{"formula": "Rh2Sn on Ge(111)", "xc": "r2SCAN with HSE06 band edges", "remark": "this method failed its lab check", "n-type barrier height [eV]": 0.66, "p-type barrier height [eV]": -0.01}
{"formula": "P42/mnm RuO2(110) on Imma Zn2SnO4(001) [spinel (100)]", "xc": "r2SCAN+rVV10 with HSE06 band edges", "remark": "this method failed a lab check: a barrier's change between two metals on one substrate", "n-type barrier height [eV]": 0.90, "p-type barrier height [eV]": 1.91}
{"formula": "α-FeSi2 on Si(111), with segregated Mg", "xc": "r2SCAN with HSE06 band edges", "remark": "this method failed its lab check", "n-type barrier height [eV]": 0.54, "p-type barrier height [eV]": 0.58}
{"formula": "hexagonal Pd2Si(0001)/hexagonal MoSe2(0001) interface", "xc": "r2SCAN+rVV10 with HSE06 band edges", "remark": "this method failed a lab check: a barrier's change between two metals on one substrate", "n-type barrier height [eV]": 0.49, "p-type barrier height [eV]": 0.92}
{"formula": "tetragonal Pd4Se(110)/tetragonal Si3Ge(112) [diamond structure (110)] interface", "xc": "r2SCAN+rVV10 with HSE06 band edges", "remark": "this method failed a lab check: a barrier's change between two metals on one substrate", "n-type barrier height [eV]": 0.47, "p-type barrier height [eV]": 0.36}
{"formula": "Li(110) on YOF(0001) (rhombohedral oxyfluoride structure)", "xc": "r2SCAN+rVV10 with HSE06 band edges", "n-type barrier height [eV]": 1.13}
{"formula": "tetragonal FeNi(001)/triclinic HfZrO4(001) [baddeleyite (001)] interface", "xc": "r2SCAN+rVV10 with HSE06 band edges", "remark": "this method failed a lab check: a barrier's change between two metals on one substrate", "n-type barrier height [eV]": 1.35, "p-type barrier height [eV]": 4.02}
{"formula": "Y5Sn3 on CdZnTe2(001)", "xc": "r2SCAN with HSE06 band edges", "remark": "this method failed its lab check", "n-type barrier height [eV]": 0.53, "p-type barrier height [eV]": 0.95}
{"formula": "CoPt3 on ZnO(0001)", "xc": "r2SCAN with HSE06 band edges", "remark": "this method failed its lab check", "n-type barrier height [eV]": 0.87, "p-type barrier height [eV]": 1.63}
{"formula": "NbN on 4H-SiC(0001)", "xc": "r2SCAN with HSE06 band edges", "remark": "this method failed its lab check", "n-type barrier height [eV]": 1.35, "p-type barrier height [eV]": 1.79}
{"formula": "Mn5Si3-type Y5Si3(10-10)/cubic La2Hf2O7(110) interface", "xc": "r2SCAN+rVV10 with HSE06 band edges", "remark": "this method failed a lab check: a barrier's change between two metals on one substrate", "n-type barrier height [eV]": 1.57, "p-type barrier height [eV]": 4.33}
{"formula": "Fm-3m NiSi2(111) on P41212 SiO2(101)", "xc": "r2SCAN+rVV10 with HSE06 band edges", "remark": "this method failed a lab check: a barrier's change between two metals on one substrate", "n-type barrier height [eV]": 3.28, "p-type barrier height [eV]": 4.27}
{"formula": "Ni3Sn4 on 3C-SiC(110)", "xc": "r2SCAN with HSE06 band edges", "remark": "this method failed its lab check", "n-type barrier height [eV]": 0.75, "p-type barrier height [eV]": 1.47}
{"formula": "Pt(001) on fluorite-structured SrF2(111)", "xc": "r2SCAN+rVV10 with HSE06 band edges", "n-type barrier height [eV]": 4.53}
{"formula": "Ge7Sn–a-Ga0.9Hf0.1O1.55 interface", "xc": "r2SCAN with hybrid band edges", "remark": "a learned potential made the glass; this method failed its lab check", "ΔEc (Ga0.9Hf0.1O1.55 relative to Ge7Sn) [eV]": 0.697, "ΔEv (Ge7Sn relative to Ga0.9Hf0.1O1.55) [eV]": 4.155}
{"formula": "HfSi2 on Si(110), with segregated Ba", "xc": "r2SCAN with HSE06 band edges", "remark": "this method failed its lab check", "n-type barrier height [eV]": 0.46, "p-type barrier height [eV]": 0.66}
{"formula": "cubic LaZn(100)/orthorhombic La3TaO7(001) interface", "xc": "r2SCAN+rVV10 with HSE06 band edges", "remark": "this method failed a lab check: a barrier's change between two metals on one substrate", "n-type barrier height [eV]": 0.64, "p-type barrier height [eV]": 4.29}
{"formula": "FePt on Ge(001)", "xc": "r2SCAN with HSE06 band edges", "remark": "this method failed its lab check", "n-type barrier height [eV]": 0.68, "p-type barrier height [eV]": -0.03}
{"formula": "Td-WTe2/arsenene monolayer junction", "xc": "r2SCAN+rVV10 with HSE06 band edges", "remark": "this method failed a lab check: a barrier's change between two contacts, against spectra", "n-type barrier height [eV]": 1.175, "p-type barrier height [eV]": 0.929}
{"formula": "L12 ScRh3(100)/cubic TiPtGe(100) interface", "xc": "r2SCAN+rVV10 with HSE06 band edges", "remark": "this method failed a lab check: a barrier's change between two metals on one substrate", "n-type barrier height [eV]": 1.22, "p-type barrier height [eV]": 0.28}
{"formula": "Ta(111)/ZrS2 monolayer junction", "xc": "r2SCAN+rVV10 with HSE06 band edges", "remark": "the sheet didn't stay whole; this method failed a lab check: a barrier's change between two contacts, against spectra", "n-type barrier height [eV]": 0.755, "p-type barrier height [eV]": 1.231}
{"formula": "Mo2B on InAlAs2(001)", "xc": "r2SCAN with HSE06 band edges", "remark": "this method failed its lab check", "n-type barrier height [eV]": 0.67, "p-type barrier height [eV]": 0.69}
{"formula": "Hf5Si3 on Si(001), with interfacial As", "xc": "r2SCAN with HSE06 band edges", "remark": "this method failed its lab check", "n-type barrier height [eV]": 0.26, "p-type barrier height [eV]": 0.86}
{"formula": "L12 HfIr3(100)/orthorhombic Ba3P4(010) interface", "xc": "r2SCAN+rVV10 with HSE06 band edges", "remark": "this method failed a lab check: a barrier's change between two metals on one substrate", "n-type barrier height [eV]": 0.56, "p-type barrier height [eV]": 0.51}